{"formula": "amorphous In-Ga-Zn oxide (In:Ga:Zn = 3:1:2)", "case": "O atom (bonded to 1 In and 3 Zn; 3.23 Å from the defect) at an O vacancy with one H 4.0 Å away (charge -1; as H on metal; the missing O was bonded to 2 In and 2 Zn; the metals nearest to the vacant site are In at 1.3 Å, In at 1.7 Å, In at 2.8 Å, Zn at 3.8 Å and Ga at 3.8 Å)", "xc": "r2SCAN", "remark": "not checked against measurements; a learned potential made the glass; metals trap two of the electrons, and in HSE06 such forms are almost never as stable as charge +1; without the cell's charged background, about 0.2 eV higher per unit of positive charge; with the core hole its sign may differ", "O 1s binding energy shift in the initial-state approximation, relative to the O mean in the pristine film [eV]": 0.10, "initial-state oxygen 1s core-electron binding energy minus that of the same atom without the defect [eV]": -0.04}
{"formula": "non-crystalline Ga-Zn oxide of metal composition Ga:Zn = 2:1", "case": "O atom (bonded to 2 Ga and 1 Zn; 2.78 Å from the defect) at an O vacancy holding one H (charge +1; as H on metal; the missing O was bonded to 2 Ga and 2 Zn; nearest metals Ga at 1.7 Å, Ga at 2.2 Å, Zn at 2.5 Å, Zn at 2.5 Å and Zn at 2.9 Å)", "xc": "r2SCAN", "remark": "not checked against measurements; a learned potential made the glass; without the cell's charged background, about 0.2 eV higher per unit of positive charge; with the core hole its sign may differ", "O 1s binding energy shift in the initial-state approximation, relative to the O mean in the pristine film [eV]": 0.07, "initial-state oxygen 1s core-electron binding energy minus that of the same atom without the defect [eV]": 0.43}
{"formula": "non-crystalline Ga-Zn oxide of metal composition Ga:Zn = 1:2", "case": "O atom (bonded to 4 Zn; 2.89 Å from the defect) at an O vacancy holding two H (charge +2; as one H on metal and a hydroxyl; the missing O was bonded to 1 Ga and 3 Zn; nearest metals Zn at 1.7 Å, Zn at 2.0 Å, Zn at 2.9 Å, Ga at 3.0 Å and Zn at 3.1 Å)", "xc": "r2SCAN", "remark": "not checked against measurements; a learned potential made the glass; includes a lasting rearrangement of the glass; without the cell's charged background, about 0.2 eV higher per unit of positive charge; with the core hole its sign may differ", "O 1s binding energy shift in the initial-state approximation, relative to the O mean in the pristine film [eV]": 0.14, "initial-state oxygen 1s core-electron binding energy minus that of the same atom without the defect [eV]": 0.14}
{"formula": "amorphous In-Ga-Zn oxide (In:Ga:Zn = 1:3:2)", "case": "O atom (bonded to 1 In, 2 Ga and 1 Zn; 3.97 Å from the defect) at interstitial H (charge -1; as a hydroxyl; nearest metals Zn at 2.4 Å, Ga at 2.4 Å, In at 2.7 Å, Zn at 2.8 Å and Zn at 2.8 Å)", "xc": "r2SCAN", "remark": "not checked against measurements; a learned potential made the glass; metals trap two of the electrons, and in HSE06 such forms are almost never as stable as charge +1; without the cell's charged background, about 0.2 eV higher per unit of positive charge; with the core hole its sign may differ", "O 1s binding energy shift in the initial-state approximation, relative to the O mean in the pristine film [eV]": 0.28, "initial-state oxygen 1s core-electron binding energy minus that of the same atom without the defect [eV]": 0.14}
{"formula": "amorphous InGaZnO_x (In/Ga/Zn molar ratio 4/1/1)", "case": "O atom (bonded to 2 In and 1 Ga; 3.79 Å from the defect) at interstitial H (charge -1; as H on metal; nearest metals Zn at 1.8 Å, In at 1.8 Å, Zn at 3.2 Å, Ga at 3.4 Å and Ga at 3.7 Å)", "xc": "r2SCAN", "remark": "not checked against measurements; a learned potential made the glass; usually not the lowest form at this charge; includes a lasting rearrangement of the glass; without the cell's charged background, about 0.2 eV higher per unit of positive charge; with the core hole its sign may differ", "O 1s binding energy shift in the initial-state approximation, relative to the O mean in the pristine film [eV]": -0.34, "initial-state oxygen 1s core-electron binding energy minus that of the same atom without the defect [eV]": -0.10}
{"formula": "non-crystalline In-Zn oxide of metal composition In:Zn = 5:1", "case": "O atom (bonded to 3 In and 1 Zn; 2.11 Å from the defect) at interstitial H (charge +1; as a hydroxyl; nearest metals Zn at 2.3 Å, Zn at 2.3 Å, In at 2.5 Å, In at 2.6 Å and In at 2.7 Å)", "xc": "r2SCAN", "remark": "not checked against measurements; a learned potential made the glass; without the cell's charged background, about 0.2 eV higher per unit of positive charge; with the core hole its sign may differ", "O 1s binding energy shift in the initial-state approximation, relative to the O mean in the pristine film [eV]": 0.17, "initial-state oxygen 1s core-electron binding energy minus that of the same atom without the defect [eV]": 0.18}
{"formula": "amorphous InGaZnO4 generated with a cooling rate of 3 K/ps", "case": "O atom (bonded to 2 In and 2 Zn; 3.27 Å from the defect) at an O vacancy (charge +2; the missing O was bonded to 2 Ga and 2 Zn; nearest metals Ga at 2.1 Å, Zn at 2.2 Å, Zn at 2.3 Å, Ga at 2.4 Å and In at 3.4 Å)", "xc": "r2SCAN", "remark": "not checked against measurements; a learned potential made the glass; without the cell's charged background, about 0.2 eV higher per unit of positive charge; with the core hole its sign may differ", "O 1s binding energy shift in the initial-state approximation, relative to the O mean in the pristine film [eV]": -0.08, "initial-state oxygen 1s core-electron binding energy minus that of the same atom without the defect [eV]": 0.17}
{"formula": "amorphous In-Ga oxide (In:Ga = 2:1)", "case": "O atom (bonded to 3 In and 1 Ga; 3.83 Å from the defect) at interstitial H (charge +1; as a hydroxyl; nearest metals Ga at 2.4 Å, Ga at 2.4 Å, Ga at 2.4 Å, In at 2.8 Å and In at 2.9 Å)", "xc": "r2SCAN", "remark": "not checked against measurements; a learned potential made the glass; without the cell's charged background, about 0.2 eV higher per unit of positive charge; with the core hole its sign may differ", "O 1s binding energy shift in the initial-state approximation, relative to the O mean in the pristine film [eV]": 0.37, "initial-state oxygen 1s core-electron binding energy minus that of the same atom without the defect [eV]": 0.15}
{"formula": "non-crystalline In-Ga oxide of metal composition In:Ga = 1:2", "case": "O atom (bonded to 1 In and 2 Ga; 3.55 Å from the defect) at interstitial H (charge -1; as H on metal; nearest metals Ga at 1.5 Å, In at 2.7 Å, Ga at 2.8 Å, Ga at 3.5 Å and Ga at 3.6 Å)", "xc": "r2SCAN", "remark": "not checked against measurements; a learned potential made the glass; usually not the lowest form at this charge; includes a lasting rearrangement of the glass; without the cell's charged background, about 0.2 eV higher per unit of positive charge; with the core hole its sign may differ", "O 1s binding energy shift in the initial-state approximation, relative to the O mean in the pristine film [eV]": 0.04, "initial-state oxygen 1s core-electron binding energy minus that of the same atom without the defect [eV]": -0.08}
{"formula": "amorphous InGaZnO_x (In/Ga/Zn molar ratio 2/1/3)", "case": "O atom (bonded to 2 In and 2 Zn; 3.04 Å from the defect) at an O vacancy (charge 0; the missing O was bonded to 2 In and 2 Zn; nearest metals Zn at 1.4 Å, In at 1.8 Å, Zn at 1.9 Å, In at 2.5 Å and In at 3.5 Å)", "xc": "r2SCAN", "remark": "not checked against measurements; a learned potential made the glass; with the core hole its sign may differ", "O 1s binding energy shift in the initial-state approximation, relative to the O mean in the pristine film [eV]": -0.23, "initial-state oxygen 1s core-electron binding energy minus that of the same atom without the defect [eV]": -0.01}
{"formula": "non-crystalline In-Ga oxide of metal composition In:Ga = 3:1", "case": "O atom (bonded to 4 In; to 3 In and 1 Ga without the defect; 3.02 Å from the defect) at an O vacancy (charge 0; the missing O was bonded to 3 In and 1 Ga; nearest metals In at 1.5 Å, In at 2.4 Å, Ga at 2.5 Å, In at 2.6 Å and In at 2.8 Å)", "xc": "r2SCAN", "remark": "not checked against measurements; a learned potential made the glass; it may ionize in a larger cell; includes a lasting rearrangement of the glass; with the core hole its sign may differ", "O 1s binding energy shift in the initial-state approximation, relative to the O mean in the pristine film [eV]": -0.14, "initial-state oxygen 1s core-electron binding energy minus that of the same atom without the defect [eV]": -0.55}
{"formula": "amorphous InGaZnO_x (In/Ga/Zn molar ratio 3/2/1)", "case": "O atom (bonded to 1 In and 2 Ga; 3.96 Å from the defect) at interstitial H (charge +1; as a hydroxyl; nearest metals Zn at 2.3 Å, In at 2.4 Å, In at 2.6 Å, In at 2.7 Å and In at 3.5 Å)", "xc": "r2SCAN", "remark": "not checked against measurements; a learned potential made the glass; without the cell's charged background, about 0.2 eV higher per unit of positive charge; with the core hole its sign may differ", "O 1s binding energy shift in the initial-state approximation, relative to the O mean in the pristine film [eV]": 0.72, "initial-state oxygen 1s core-electron binding energy minus that of the same atom without the defect [eV]": 0.15}
{"formula": "amorphous In-Ga-Zn oxide (In:Ga:Zn = 3:1:1)", "case": "O atom (bonded to 3 In and 1 Ga; 3.33 Å from the defect) at an O vacancy (charge +2; the missing O was bonded to 4 In; nearest metals In at 2.2 Å, In at 2.4 Å, In at 2.5 Å, In at 2.8 Å and Zn at 3.3 Å)", "xc": "r2SCAN", "remark": "not checked against measurements; a learned potential made the glass; includes a lasting rearrangement of the glass; without the cell's charged background, about 0.2 eV higher per unit of positive charge; with the core hole its sign may differ", "O 1s binding energy shift in the initial-state approximation, relative to the O mean in the pristine film [eV]": 0.08, "initial-state oxygen 1s core-electron binding energy minus that of the same atom without the defect [eV]": 0.07}
{"formula": "amorphous In-Zn oxide (In:Zn = 1:5)", "case": "O atom (bonded to 4 Zn; 2.82 Å from the defect) at an O vacancy (charge 0; the missing O was bonded to 4 Zn; nearest metals Zn at 1.7 Å, Zn at 1.8 Å, Zn at 1.9 Å, Zn at 2.1 Å and Zn at 3.2 Å)", "xc": "r2SCAN", "remark": "not checked against measurements; a learned potential made the glass; it may ionize in a larger cell; with the core hole its sign may differ", "O 1s binding energy shift in the initial-state approximation, relative to the O mean in the pristine film [eV]": 0.32, "initial-state oxygen 1s core-electron binding energy minus that of the same atom without the defect [eV]": 0.16}
{"formula": "In2O3 with an amorphous structure", "case": "O atom (neighbours In at 2.11 Å (which has 5 O), In at 2.14 Å (5 O), In at 2.33 Å (6 O), In at 2.39 Å (6 O); 2.53 Å from the defect) at an O vacancy (charge +2; the missing O was bonded to 3 In; nearest metals In at 2.3 Å, In at 2.3 Å, In at 2.6 Å, In at 3.0 Å and In at 3.5 Å)", "xc": "r2SCAN", "remark": "not checked against measurements; a learned potential made the glass; includes a lasting rearrangement of the glass; without the cell's charged background, about 0.2 eV higher per unit of positive charge; with the core hole its sign may differ", "O 1s binding energy shift in the initial-state approximation, relative to the O mean in the pristine film [eV]": 0.32, "initial-state oxygen 1s core-electron binding energy minus that of the same atom without the defect [eV]": 0.55}
{"formula": "non-crystalline In-Ga oxide of metal composition In:Ga = 1:5", "case": "O atom (bonded to 3 Ga; 2.72 Å from the defect) at an O vacancy holding one H (charge +1; as H on metal; the missing O was bonded to 1 In and 2 Ga; nearest metals Ga at 1.7 Å, In at 2.2 Å, Ga at 2.8 Å, Ga at 3.0 Å and Ga at 3.3 Å)", "xc": "r2SCAN", "remark": "not checked against measurements; a learned potential made the glass; includes a lasting rearrangement of the glass; without the cell's charged background, about 0.2 eV higher per unit of positive charge; with the core hole its sign may differ", "O 1s binding energy shift in the initial-state approximation, relative to the O mean in the pristine film [eV]": 0.28, "initial-state oxygen 1s core-electron binding energy minus that of the same atom without the defect [eV]": -0.03}
{"formula": "amorphous InGaZnO_x (In/Ga/Zn molar ratio 2/1/1)", "case": "O atom (bonded to 1 In and 2 Ga; 3.15 Å from the defect) at an O vacancy with one H 3.4 Å away (charge -1; as H on metal; the missing O was bonded to 3 In and 1 Zn; the metals nearest to the vacant site are Ga at 1.6 Å, In at 1.7 Å, In at 2.4 Å, Zn at 3.0 Å and In at 3.6 Å)", "xc": "r2SCAN", "remark": "not checked against measurements; a learned potential made the glass; metals trap two of the electrons, and in HSE06 such forms are almost never as stable as charge +1; without the cell's charged background, about 0.2 eV higher per unit of positive charge; with the core hole its sign may differ", "O 1s binding energy shift in the initial-state approximation, relative to the O mean in the pristine film [eV]": -0.19, "initial-state oxygen 1s core-electron binding energy minus that of the same atom without the defect [eV]": -0.09}
{"formula": "amorphous In-Zn oxide (In:Zn = 1:3)", "case": "O atom (bonded to 1 In and 3 Zn; 3.08 Å from the defect) at an O vacancy (charge 0; the missing O was bonded to 1 In and 3 Zn; nearest metals Zn at 1.5 Å, Zn at 1.5 Å, In at 2.1 Å, Zn at 2.5 Å and Zn at 3.0 Å)", "xc": "r2SCAN", "remark": "not checked against measurements; a learned potential made the glass; it may ionize in a larger cell; with the core hole its sign may differ", "O 1s binding energy shift in the initial-state approximation, relative to the O mean in the pristine film [eV]": -0.08, "initial-state oxygen 1s core-electron binding energy minus that of the same atom without the defect [eV]": -0.06}
{"formula": "non-crystalline In-Zn oxide of metal composition In:Zn = 2:1", "case": "O atom (bonded to 2 In and 2 Zn; 3.98 Å from the defect) at interstitial H (charge -1; as a hydroxyl; nearest metals In at 2.4 Å, In at 2.5 Å, Zn at 2.6 Å, In at 2.7 Å and In at 2.8 Å)", "xc": "r2SCAN", "remark": "not checked against measurements; a learned potential made the glass; it may ionize in a larger cell; metals trap two of the electrons, and in HSE06 such forms are almost never as stable as charge +1; includes a lasting rearrangement of the glass; without the cell's charged background, about 0.2 eV higher per unit of positive charge; with the core hole its sign may differ", "O 1s binding energy shift in the initial-state approximation, relative to the O mean in the pristine film [eV]": 0.07, "initial-state oxygen 1s core-electron binding energy minus that of the same atom without the defect [eV]": 0.23}
{"formula": "non-crystalline In-Ga oxide of metal composition In:Ga = 1:1", "case": "O atom (bonded to 2 In and 1 Ga; 2.75 Å from the defect) at an O vacancy holding one H (charge +1; as H on metal; the missing O was bonded to 2 In and 1 Ga; nearest metals Ga at 1.7 Å, In at 2.2 Å, In at 2.3 Å, In at 3.6 Å and In at 3.7 Å)", "xc": "r2SCAN", "remark": "not checked against measurements; a learned potential made the glass; without the cell's charged background, about 0.2 eV higher per unit of positive charge; with the core hole its sign may differ", "O 1s binding energy shift in the initial-state approximation, relative to the O mean in the pristine film [eV]": 0.01, "initial-state oxygen 1s core-electron binding energy minus that of the same atom without the defect [eV]": 0.19}
{"formula": "amorphous InGaZnO_x (In/Ga/Zn molar ratio 1/4/1)", "case": "O atom (bonded to 2 Ga and 1 Zn; 2.93 Å from the defect) at an O vacancy holding two H (charge +2; as one H on metal and a hydroxyl; the missing O was bonded to 3 Ga; nearest metals Ga at 1.5 Å, Zn at 2.9 Å, Ga at 3.0 Å, Ga at 3.0 Å and Ga at 3.0 Å)", "xc": "r2SCAN", "remark": "not checked against measurements; a learned potential made the glass; includes a lasting rearrangement of the glass; without the cell's charged background, about 0.2 eV higher per unit of positive charge; with the core hole its sign may differ", "O 1s binding energy shift in the initial-state approximation, relative to the O mean in the pristine film [eV]": -0.23, "initial-state oxygen 1s core-electron binding energy minus that of the same atom without the defect [eV]": -0.18}
{"formula": "amorphous In-Ga-Zn oxide (In:Ga:Zn = 1:1:4)", "case": "O atom (bonded to 1 In and 3 Zn; 2.47 Å from the defect) at interstitial H (charge +1; as a hydroxyl; nearest metals Zn at 2.4 Å, Zn at 2.4 Å, Zn at 2.5 Å, Zn at 2.7 Å and In at 2.7 Å)", "xc": "r2SCAN", "remark": "not checked against measurements; a learned potential made the glass; without the cell's charged background, about 0.2 eV higher per unit of positive charge; with the core hole its sign may differ", "O 1s binding energy shift in the initial-state approximation, relative to the O mean in the pristine film [eV]": -0.18, "initial-state oxygen 1s core-electron binding energy minus that of the same atom without the defect [eV]": 0.01}
{"formula": "non-crystalline Ga-Zn oxide of metal composition Ga:Zn = 1:5", "case": "O atom (bonded to 2 Ga and 2 Zn; 2.59 Å from the defect) at interstitial H (charge -1; as H on metal; nearest metals Zn at 1.6 Å, Ga at 1.7 Å, Ga at 3.1 Å, Zn at 3.2 Å and Zn at 3.4 Å)", "xc": "r2SCAN", "remark": "not checked against measurements; a learned potential made the glass; usually not the lowest form at this charge; without the cell's charged background, about 0.2 eV higher per unit of positive charge; with the core hole its sign may differ", "O 1s binding energy shift in the initial-state approximation, relative to the O mean in the pristine film [eV]": -0.16, "initial-state oxygen 1s core-electron binding energy minus that of the same atom without the defect [eV]": -0.14}
{"formula": "amorphous InGaZnO_x (In/Ga/Zn molar ratio 1/2/1)", "case": "O atom (bonded to 2 Ga and 1 Zn; 3.76 Å from the defect) at an O vacancy with one H 3.9 Å away (charge -1; as H on metal; the missing O was bonded to 2 Ga and 1 Zn; the metals nearest to the vacant site are Ga at 1.3 Å, Ga at 2.1 Å, In at 2.1 Å, Ga at 3.3 Å and Ga at 3.4 Å)", "xc": "r2SCAN", "remark": "not checked against measurements; a learned potential made the glass; metals trap two of the electrons, and in HSE06 such forms are almost never as stable as charge +1; without the cell's charged background, about 0.2 eV higher per unit of positive charge; with the core hole its sign may differ", "O 1s binding energy shift in the initial-state approximation, relative to the O mean in the pristine film [eV]": -0.82, "initial-state oxygen 1s core-electron binding energy minus that of the same atom without the defect [eV]": -0.09}
{"formula": "amorphous In-Ga-Zn oxide (In:Ga:Zn = 2:3:1)", "case": "O atom (bonded to 1 In, 2 Ga and 1 Zn; 2.79 Å from the defect) at an O vacancy (charge +2; the missing O was bonded to 1 In and 2 Ga; nearest metals Ga at 2.3 Å, Ga at 2.4 Å, In at 2.6 Å, Zn at 2.8 Å and Ga at 3.1 Å)", "xc": "r2SCAN", "remark": "not checked against measurements; a learned potential made the glass; includes a lasting rearrangement of the glass; without the cell's charged background, about 0.2 eV higher per unit of positive charge; with the core hole its sign may differ", "O 1s binding energy shift in the initial-state approximation, relative to the O mean in the pristine film [eV]": 0.21, "initial-state oxygen 1s core-electron binding energy minus that of the same atom without the defect [eV]": -0.21}
{"formula": "amorphous InGaZnO_x (In/Ga/Zn molar ratio 5/1/3)", "case": "O atom (bonded to 2 In and 1 Zn; 3.02 Å from the defect) at interstitial H (charge +1; as a hydroxyl; nearest metals Zn at 2.3 Å, Zn at 2.4 Å, Zn at 2.6 Å, In at 2.8 Å and Zn at 3.0 Å)", "xc": "r2SCAN", "remark": "not checked against measurements; a learned potential made the glass; without the cell's charged background, about 0.2 eV higher per unit of positive charge; with the core hole its sign may differ", "O 1s binding energy shift in the initial-state approximation, relative to the O mean in the pristine film [eV]": -0.43, "initial-state oxygen 1s core-electron binding energy minus that of the same atom without the defect [eV]": 0.05}
{"formula": "non-crystalline In-Zn oxide of metal composition In:Zn = 1:2", "case": "O atom (neighbours Zn at 1.96 Å (which has 4 O), Zn at 1.99 Å (4 O), In at 2.17 Å (6 O), In at 2.21 Å (5 O); 2.61 Å from the defect) at interstitial H (charge -1; as H on metal; nearest metals Zn at 1.8 Å, In at 2.0 Å, Zn at 2.8 Å, Zn at 3.0 Å and In at 3.0 Å)", "xc": "r2SCAN", "remark": "not checked against measurements; a learned potential made the glass; usually not the lowest form at this charge; without the cell's charged background, about 0.2 eV higher per unit of positive charge; with the core hole its sign may differ", "O 1s binding energy shift in the initial-state approximation, relative to the O mean in the pristine film [eV]": -0.53, "initial-state oxygen 1s core-electron binding energy minus that of the same atom without the defect [eV]": -0.36}
{"formula": "non-crystalline Ga-Zn oxide of metal composition Ga:Zn = 5:1", "case": "O atom (bonded to 3 Ga; 3.27 Å from the defect) at an O vacancy holding one H (charge -1; as H on metal; the missing O was bonded to 2 Ga and 1 Zn; nearest metals Ga at 1.6 Å, Ga at 1.6 Å, Zn at 2.3 Å, Ga at 2.9 Å and Ga at 3.1 Å)", "xc": "r2SCAN", "remark": "not checked against measurements; a learned potential made the glass; metals trap two of the electrons; without the cell's charged background, about 0.2 eV higher per unit of positive charge; with the core hole its sign may differ", "O 1s binding energy shift in the initial-state approximation, relative to the O mean in the pristine film [eV]": -0.24, "initial-state oxygen 1s core-electron binding energy minus that of the same atom without the defect [eV]": -0.26}
{"formula": "non-crystalline Ga-Zn oxide of metal composition Ga:Zn = 1:1", "case": "O atom (bonded to 1 Ga and 2 Zn; 3.27 Å from the defect) at interstitial H (charge -1; as a hydroxyl; nearest metals Ga at 2.4 Å, Zn at 2.5 Å, Zn at 2.5 Å, Ga at 2.8 Å and Ga at 3.0 Å)", "xc": "r2SCAN", "remark": "not checked against measurements; a learned potential made the glass; metals trap two of the electrons; without the cell's charged background, about 0.2 eV higher per unit of positive charge; with the core hole its sign may differ", "O 1s binding energy shift in the initial-state approximation, relative to the O mean in the pristine film [eV]": 0.30, "initial-state oxygen 1s core-electron binding energy minus that of the same atom without the defect [eV]": 0.03}
{"formula": "Ga2O3 with an amorphous structure", "case": "O atom (bonded to 3 Ga; to 4 Ga without the defect; 2.45 Å from the defect) at an O vacancy with one H 2.4 Å away (charge -1; as H on metal; the missing O was bonded to 4 Ga; the metals nearest to the vacant site are Ga at 1.2 Å, Ga at 1.5 Å, Ga at 3.2 Å, Ga at 3.4 Å and Ga at 3.4 Å)", "xc": "r2SCAN", "remark": "not checked against measurements; a learned potential made the glass; metals trap two of the electrons; without the cell's charged background, about 0.2 eV higher per unit of positive charge; with the core hole its sign may differ", "O 1s binding energy shift in the initial-state approximation, relative to the O mean in the pristine film [eV]": -0.52, "initial-state oxygen 1s core-electron binding energy minus that of the same atom without the defect [eV]": -0.58}
{"formula": "amorphous In-Ga-Zn oxide (In:Ga:Zn = 1:3:6)", "case": "O atom (bonded to 1 Ga and 3 Zn; 3.73 Å from the defect) at interstitial H (charge -1; as a hydroxyl; nearest metals Zn at 2.6 Å, Zn at 2.7 Å, Zn at 2.9 Å, Ga at 3.0 Å and In at 3.2 Å)", "xc": "r2SCAN", "remark": "not checked against measurements; a learned potential made the glass; it may ionize in a larger cell; metals trap two of the electrons, and in HSE06 such forms are almost never as stable as charge +1; without the cell's charged background, about 0.2 eV higher per unit of positive charge; with the core hole its sign may differ", "O 1s binding energy shift in the initial-state approximation, relative to the O mean in the pristine film [eV]": -0.32, "initial-state oxygen 1s core-electron binding energy minus that of the same atom without the defect [eV]": 0.18}
{"formula": "amorphous InGaZnO_x (In/Ga/Zn molar ratio 10/1/1)", "case": "O atom (bonded to 3 In; 3.79 Å from the defect) at interstitial H (charge +1; as a hydroxyl; nearest metals In at 2.5 Å, In at 2.6 Å, In at 2.6 Å, In at 2.7 Å and In at 3.2 Å)", "xc": "r2SCAN", "remark": "not checked against measurements; a learned potential made the glass; without the cell's charged background, about 0.2 eV higher per unit of positive charge; with the core hole its sign may differ", "O 1s binding energy shift in the initial-state approximation, relative to the O mean in the pristine film [eV]": 0.04, "initial-state oxygen 1s core-electron binding energy minus that of the same atom without the defect [eV]": 0.08}